Computed values

Crystal & Space group & System & Functional & Remark & Result \\
\hline
antiparallel bilayer of GaSe-type AlSe on HfSe2 in AbC CbbC stacking & - & site order bottom to top, uppercase = anion, coherently strained layers & optB86b-vdW & not checked against measurements & out-of-plane potential difference (top minus bottom, in vacuum) 143.4 mV \\
protonolysis reaction Ga(C$_2$H$_5$)$_3$(g) + HBr(g) → Ga(C$_2$H$_5$)$_2$Br(g) + C$_2$H$_6$(g) & - & - & transition-state theory with Eckart tunneling on PW6B95-D3(BJ)//ωB97X-D3(BJ) & the same calculation in ωB97M-V missed its lab check on rates & log10 k at 100 °C (high-pressure limit, k in cm³ molecule⁻¹ s⁻¹) -14.1; log10 k at 200 °C (high-pressure limit, k in cm³ molecule⁻¹ s⁻¹) -14.0; log10 k at 300 °C (high-pressure limit, k in cm³ molecule⁻¹ s⁻¹) -13.8; log10 k at 400 °C (high-pressure limit, k in cm³ molecule⁻¹ s⁻¹) -13.7 \\
clean (0001) surface of β-Si$_3$N$_4$ & - & surface N atom (bonded to 2 Si, and to C of the adsorbate; 0.2 Å below the adsorbate-free surface's top heavy atom) beside reacted hexafluorobutadiene (split into C2F3 (on N and Si), C2F2 (on N and Si) and F (on Si)), surface coverage 0.67 nm⁻² & r2SCAN ΔSCF on r2SCAN+rVV10 geometries & its lab check passed, but had no case like this; the surface is metastable, as it has a lower form; other products may be lower; less sure, as electrons probably drifted into a level that the hole pulls down & E$_B$(N 1s) (adsorbate-free surface E$_{vac}$ = 0, calibrated to one experimental line) 405.36 eV; N 1s CLS relative to the substrate component 2.73 eV; final-state relaxation term in BE(N 1s) − BE(substrate N 1s) -0.17 eV \\
α-Al2O3 & R-3c & La on Al's site next to interstitial O, charge 0, C1 symmetry, local vibrational mode: the 2nd highest of 2, mainly a stretch of Al-O & PBEsol at r2SCAN's lattice & its lab check passed, but had no case like this; may lie within the host's longitudinal optical band & wave number within the harmonic approximation 885 cm^-1 \\
amorphous SiO2 with 4.1 OH per nm² & - & Hf atom (in C12H28HfO4; bonded to 4 O, and to O of the surface) of reacted Hf(OiPr)4 (split into C9H21HfO3 (on O) and C3H7O (on Si)), coverage 0.34 per nm² & r2SCAN ΔSCF on r2SCAN+rVV10 geometries & not checked against measurements; one small patch, and a learned potential made the glass; the surface is metastable, as it has a lower form; other products may be lower; less sure for a transition metal in a compound & core-level Hf 4f7/2 binding-energy shift (relative to Hf bonded to 4 O in gaseous Hf(OiPr)4) 0.08 eV; initial-state part of the Hf 4f7/2 shift (relative to Hf bonded to 4 O in gaseous Hf(OiPr)4) 0.61 eV; final-state (screening) part of the Hf 4f7/2 shift (relative to Hf bonded to 4 O in gaseous Hf(OiPr)4) -0.53 eV \\
amorphous oxide with a metal composition of In:Ga:Zn = 2:3:1 & - & O atom (bonded to 2 In and 1 Ga; 2.80 Å from the defect) at an O vacancy holding one H (charge +1; as H on metal; the missing O was bonded to 1 In, 1 Ga and 2 Zn; nearest metals Zn at 1.9 Å, Zn at 2.0 Å, Ga at 2.1 Å, In at 2.4 Å and In at 3.3 Å) & DFT-r2SCAN & such values missed their lab check; a learned potential made the glass & ¹⁷O QCC (C_Q) 6.02 MHz; EFG asymmetry parameter η 0.73 \\
initially bare Rh(100), after adsorbing 0.9 Br per nm² & - & 1.15 nm² cell & r2SCAN+rVV10 & its electronic state is in doubt; this method missed its lab check on level shifts & work function Φ 5.08 eV; work function change relative to the unmodified surface -0.13 eV \\
first transition state in the aqueous cleavage of the Si-N bond of Si(NHSiH3)2(OH)-NHSiH3 (a cluster model of silicon nitride) by HO2⁻ (keeping its O-O bond) & - & 3 further explicit waters, etchant at 1 mol/L, associative path; at this point: Si-O forms & ωB97M-V/SMD//B3LYP-D4 & - & Wiberg bond index of the Si–N bond to the leaving group 0.78; IAO charge on the central Si atom 1.74 e; leaving N atom charge (IAO) -1.17 e; WBI of the forming Si–O bond 0.20 \\
Ta$_2$AlC & P6$_3$/mmc & Ni replacing C (Ni$_{C}$) & PBEsol on r2SCAN geometries & not checked against measurements & heat of solution of nickel (references: bulk Ni, diamond-phase carbon) 4.43 eV \\
HfO$_2$ & - & O PKA, baddeleyite-type monoclinic cell, a < b < c, β = 99°, recoil atom bonded to 3 Hf, 192-atom supercell at 0 K, PKA direction [0.56 1 0.7], 55° off the direction to a bonded neighbour, impact parameter 0.8 Å to the O atom 2.7 Å ahead, single trajectory, PKA energy 35.7 eV & r2SCAN molecular dynamics & - & PKA displacement magnitude Δr(t = 2.71 fs) 0.56 angstrom; PKA displacement magnitude Δr(t = 3.8 fs) 0.78 angstrom; PKA displacement magnitude Δr(t = 5.48 fs) 1.10 angstrom; PKA displacement magnitude Δr(t = 8.44 fs) 1.62 angstrom; PKA displacement magnitude Δr(t = 12.36 fs) 2.25 angstrom; PKA displacement magnitude Δr(t = 18.39 fs) 2.99 angstrom \\
periclase (MgO) & - & Al–B defect pair (Al$_{Mg}$–B$_{Mg}$), lowest-energy configuration for each charge state & DFT-r2SCAN & not checked against measurements & relaxation volume in charge state +1 with the Fermi level at the valence band maximum -2.1 Å3; relaxation volume in charge state +1 with the Fermi level at the conduction band minimum 7.7 Å3 \\
the aqueous cleavage of the Si-C bond of Si(OH)3-CH3 (a cluster model of a low-k organosilicate) by HF & - & 6 further explicit waters, etchant at 1 mol/L, associative path & LC-ωPBE-D3(BJ)/SMD//B3LYP-D4 & this method missed its lab check & Gibbs energy change ΔG for forming the prereaction complex from the separated reactants at 25 °C 22.8 kJ/mol; G(TS1) − G(separated reactants) for Si–F bond formation with H transfer at 25 °C 72.9 kJ/mol; ΔG of the adduct intermediate with respect to the separate reactants at 25 °C 41.1 kJ/mol; second transition-state free energy at 25 °C for silicon–carbon bond cleavage with 3 hydrogen transfers, referenced to infinitely separated reactants 174.3 kJ/mol; ΔG$_{PC}$ relative to isolated reactants (T = 25 °C) -74.6 kJ/mol \\
wurtzite GaN & P63mc & interstitial Rh, charge +2, spin 1/2, about Cs symmetry, nucleus: Rh with 6 N at 2.15 to 2.41 Å and 6 Ga at 2.29 to 2.72 Å, part of the defect and with the most spin & PBEsol on HSE06 geometries & transition-metal guests' couplings missed their lab check; the orbital term is left out, and may be large & isotropic hyperfine constant a$_{iso}$ of rhodium-103 15.8 MHz; anisotropic ¹⁰³Rh hyperfine constant b (A∥ = a + 2b) -19.9 MHz \\
clean Cu(111) surface & - & C atom (bonded to H and 2 C; one of 2 alike) of intact adsorbed InCp, surface coverage 1.14 nm⁻² & RPBE ΔSCF on r2SCAN+rVV10 geometries & not checked against measurements & core-level C 1s binding-energy shift (relative to C bonded to H, 2 C and In in gaseous InCp, after adding the adsorbate-free surface's work function) -0.82 eV \\
hexagonal La2O3 & P-3m1 & Si on La's site next to Si on La's site, charge 0, C1 but nearly Cs symmetry & DFT-r2SCAN & - & mean bond length d_Si–O over 4 bonds of the defect Si that forms the shortest single Si–O contact 1.657 angstrom; mean bond length d_Si–O over 2 bonds of the defect Si whose shortest bond to O is the longer of the two 1.719 angstrom; net μ$_{spin}$ 0 μB \\
B4 ZnO & - & P replacing O (P$_{O}$), total magnetic moment 0 μB for q = +1 and 1 μB for q = 0 & DD-r2SCAN & one charge is never the lowest (negative U); a lower electronic state was found; one vibration describes it poorly; from an extrapolated curve; such values missed their lab check & S$_{HR}$ in charge state 0, from the geometry of charge state +1 86 \\
C-type Y$_2$O$_3$ & - & Ge–Ge defect pair (Ge$_{Y}$–Ge$_{Y}$), charge -1, spin 1/2, on the Y site with 6 O at a mean 2.28 Å and the Y site with 6 O at a mean 2.28 Å, about C1 symmetry, nucleus: O with 1 Ge at 1.84 Å and 3 Y at 2.35 to 2.44 Å, 1.84 Å from the atom with the most spin & r2SCAN on HSE06 geometries & this charge is never the stable one & eQV_zz/h at the ¹⁷O nucleus -4.30 MHz; local spin population from Voronoi analysis 0.083 electrons \\
NiSi & Pnma & Cr solute, chemical potentials bounded by the elemental phases or spontaneous vacancy formation, competing compounds not considered & RPBE on r2SCAN geometries & not checked against measurements & Ni-rich equilibrium activation enthalpy of interstitial diffusion, with its most stable site as the zero of energy 3.29 eV; Si-rich equilibrium activation enthalpy of interstitial diffusion, with its most stable site as the zero of energy 3.96 eV \\
zinc-blende CdTe & F-43m & Cl–P defect pair (Cl$_{Te}$–P$_{Te}$), charge state 0 & DFT-r2SCAN & such values missed their lab check, which had only other elements & initial-state Cd 3d core-level binding energy shift relative to the pristine crystal for an atom 2.0 Å from the defect center 0.00 eV; mean initial-state Cd 3d binding energy shift of 2 atoms at 3.5 Å from the defect centre, relative to the pristine crystal -0.28 eV; mean initial-state Cd 3d binding energy shift of 2 atoms at 3.6 Å from the defect centre, relative to the pristine crystal 0.17 eV; mean initial-state Te 3d binding energy shift of 2 atoms at 3.8 Å from the defect centre, relative to the pristine crystal 0.01 eV; initial-state Cd 3d core-level binding energy shift relative to the pristine crystal for an atom 4.8 Å from the defect center -0.30 eV; initial-state Cd 3d core-level binding energy shift relative to the pristine crystal for an atom 4.9 Å from the defect center 0.21 eV \\
pseudomorphic Si0.5Ge0.5 on Si(001) & - & Si atom (bonded to 2 Si at 2.38 Å and 1 Ge at 2.56 Å; 2.0 Å from the defect's centre; 0.7 Å into the Si from the interface) at a Si vacancy (charge -1; spin moment 1 μB; 0.7 Å into the Si0.5Ge0.5 from the interface) in a stack & PBEsol ΔSCF on HSE06 geometries & atoms' shifts narrowly missed their lab check; one small model of the interface; the mean of any spin-split line; includes a move of the unpaired electrons, which photoemission may not show; the frozen core made Si's shifts 12% too large in test molecules & Si 2p CLS vs. the same atom with the defect absent -0.11 eV \\
In$_2$O$_3$ (cubic, Ia-3) with a substitutional P content of 9.5×10²⁰/cm³ (3.12% of In lattice sites) & - & periodic dopant array (neutral), site among 6 O, lattice not relaxed for doping (undoped r2SCAN), site symmetry 2 & DFT-r2SCAN & not checked against measurements & dopant lattice expansion coefficient β = (Δa/a)/N 1.86 Å3; theoretical E$_g$(strained) − E$_g$(unstrained) for the dopant-induced lattice strain alone -0.030 eV \\
β-Ga2O3 & C2/m & In on Ga's site next to interstitial H, charge +1, on the Ga site with 6 O at 1.94 to 2.07 Å & DFT-r2SCAN & - & mean Bader charge on 2 O atoms at 2.8 Å from the defect centre -1.31 e; Q_O (Bader, single atom at r = 2.9 Å from the defect centre) -1.29 e; Q_O (Bader, single atom at r = 3.1 Å from the defect centre) -1.29 e; Q_O (Bader, single atom at r = 3.2 Å from the defect centre) -1.31 e; Q_Ga (Bader, single atom at r = 3.3 Å from the defect centre) 1.90 e; Q_O (Bader, single atom at r = 3.5 Å from the defect centre) -1.31 e \\
AlN, layered hexagonal, buckling suppressed by constraint, cation-site dopants Sr (12.5%) and Zr (12.5%) & - & zero pressure, one Al$_{36}$Sr$_6$Zr$_6$N$_{48}$ SQS & r2SCAN+rVV10 & - & effective coordination of Al atoms 4.4; average bond length of Al 1.970 angstrom; effective coordination of Zr atoms 4.6; average bond length of Zr 2.114 angstrom; effective coordination of Sr atoms 4.8; average bond length of Sr 2.408 angstrom \\
amorphous oxide with a metal composition of In:Ga:Zn = 1:4:1 & - & O atom (of a hydroxyl; neighbours Ga at 1.86 Å (which has 4 O), Zn at 2.02 Å (5 O); H at 0.969 Å; 0.97 Å from the defect) at interstitial H (charge +1; as a hydroxyl; nearest metals Ga at 2.3 Å, Zn at 2.5 Å, Ga at 2.5 Å, Ga at 2.5 Å and Zn at 2.8 Å) & r2SCAN with a full core hole & such values missed their lab check; a learned potential made the glass & O K-edge absorption onset shift relative to the same atom without the defect 1.64 eV; O K-edge XAS spectral centroid relative to that of the same atom in the absence of the defect 0.48 eV \\